When ordered In0.5Ga1.5B2As3Sb [P1, triclinic] is calculated with r2SCAN meta-GGA, the energy of mixing from In2B2As3Sb and Ga2B2As3Sb in the Cm structure is 1.108 meV/atom.